First-principles data

| Formula | Space group | Case | Method | Mean αL (300–800 K) from uMLIP molecular dynamics [ppm/K] | Thermal expansion anisotropy (max − min over the cell axes) from 300 K to 800 K in MD with a universal interatomic potential [ppm/K] |
|---|---|---|---|---|---|
| TlAlSi2Te6 | P1, triclinic | temperature: 800 | PET-MAD | 16.9 | 2.5 |